Calculated properties

Within DFT (r2SCAN), NbSn₈Ga₁₅O₃₂ (P1) is found to have a B_0 of 54 GPa.